rev-vdW-DF2 gives a neutral Bi-on-Sb antisite in SnBiSbTe4 (R3m) (28-atom cell, from the pure elements) a formation energy E_f of -0.26 eV.
PBEsol gives the (110) surface of HfTiC2 (P4/mmm) (8.9 Å film) an average nearest-neighbor distance of 2.176 Å, a slab thickness between the outermost nuclei of 6.825 Å and a shortest interatomic distance d_min of 2.075 Å.
MACE-MPA-0 (machine-learned potential) predicts that Sb substituting for Mo (next to 6 Te) in Mo2SSeTe2 (P3m1) (1 in 8) (remark: doubtful: it includes the strain energy of another functional's geometry) has a substitutional energy of 2.78 eV.
PBEsol predicts that a (110)-oriented CaC2-type BaO₂ surface (13.3 Å thick film) has a surface energy per unit area of 0.44 J/m².
PBE predicts that a tantalum-on-tungsten substitution (Ta_W) in ordered Mo₀.₈₇₅W₀.₁₂₅ (Im3̄m) (1/4 substitution) (remark: doubtful: it includes the strain energy of another functional's geometry) has a substitutional energy of -0.52 eV.
revPBE predicts that Na₂MnCl₄ (Pbam) has a maximum local spin moment of 4.378 μ_B.
PBEsol predicts that MgZnGe2Te6 (Pm) has a D_calc of 5.916 g/cc, an average nearest-neighbor distance of 2.772 Å, an a-axis length of 9.693 Å, a unit cell dimension b of 4.206 Å, a c lattice constant of 13.78 Å and a cell angle beta (conventional cell) of 91.62 deg.
WC predicts that a neutral missing scandium atom (v_Sc) in ScBiAl₂O₆ (R3) (cell size N_atoms = 40) (remark: doubtful: the moment doesn't fit the electron count, so bands are partly filled on this k-mesh) has a total magnetic moment per cell of 2.51 μ_B and a maximum local spin moment of 0.133 μ_B.
PBEsol predicts that CsKAgBiI₆ (F4̄3m) has a D_calc of 4.912 g/cc, an average nearest-neighbor distance of 3.186 Å, an a-axis length of 11.91 Å and a mean I–neighbor distance (2 nearest neighbors) of 2.978 Å.
LDA gives Sn₂GeSiO₈ (C2) (remark: doubtful: it includes the strain energy of another functional's geometry) an enthalpy of formation of -2.00 eV/atom.
PW91 gives SrAl₂Si₂ (P3̄m1) (remark: doubtful: it includes the strain energy of another functional's geometry) an enthalpy of formation of -0.36 eV/atom.
rev-vdW-DF2 predicts that a (110)-oriented KH surface (Fm3̄m) (7.9 Å thick film) has a valence band maximum below the vacuum level of 3.57 eV.
HSE06 predicts that the (110) surface of zinc-blende AlAs (F-43m) (10.0 Å film) has a calculated bandgap of 1.50 eV. Measurements on bulk AlAs (zincblende, F-43m) find a band gap of 2.15 eV (300 K, indirect).
r2SCAN predicts that a neutral In-on-As antisite (site 2 of 2) in In4GaAs2Sb3 (Cm) (30-atom cell, from the pure elements) has a formation energy E_f of 1.90 eV.
r²SCAN+D3(BJ) gives neutral interstitial mercury (Hgᵢ) in beta-HgS (F4̄3m) (32-atom simulation cell, Hg-rich chemical potentials) (remark: doubtful: it includes the strain energy of another functional's geometry) a formation energy E_f of 2.74 eV.
PBE+D3(BJ) gives a tellurium-on-selenium substitution (Te_Se) (site 2 of 3) in ordered TiS₀.₅Se₁.₅ (P3m1) (1/12 substitution) a mean density of states in a window of roughly ±0.4 eV centred on E_F of 0.324 states/eV per atom.